Calculated properties

Q: What does PBEsol give for a substitutional S impurity at the P site in ordered CdGe0.5Si0.5P2 [I-4] (1/20 substitution)?
A: The substitution energy is 0.17 eV.